Calculations on interstitial B diffusion in trinickel silicide (#221) with r2SCAN+rVV10 + harmonic transition-state theory on rescaled r2SCAN geometries and vibrations (remark: not checked against measurements; most of the impurity would be trapped at vacancies, so a measured diffusivity would be lower) yield a log₁₀ D (D in m²/s) at 100 °C of -25.6, a log₁₀ D (D in m²/s) at 400 °C of -16.5, a log₁₀ D (D in m²/s) at 800 °C of -12.3, an apparent activation energy of the diffusion coefficient at 400 °C of 1.51 eV and a log10 D_0 (D_0 in m²/s, T = 400 °C) of -5.3.
Calculations on interstitial O diffusion in dititanium nitride (#136) (along the [001] axis of maximum diffusivity) with RPBE + harmonic transition-state theory on rescaled r2SCAN geometries and vibrations (remark: not checked against measurements; one saddle of the network is mostly a move of host atoms, with an assumed prefactor) yield a log₁₀ D (D in m²/s) at 100 °C of -12.6, a log₁₀ D (D in m²/s) at 400 °C of -10.0, a log₁₀ D (D in m²/s) at 800 °C of -8.8, an apparent activation energy of the diffusion coefficient at 400 °C of 0.43 eV and a log10 D_0 (D_0 in m²/s, T = 400 °C) of -6.8.